Computed values

We ran rev-vdW-DF2 on ZrCl<sub>4</sub> adsorbate on the clean (111) surface of rhodium (adsorbed as the whole molecule, 1.01 per square nanometre) and found that its shortest bond from adsorbate Zr to surface Rh is 2.38 Å.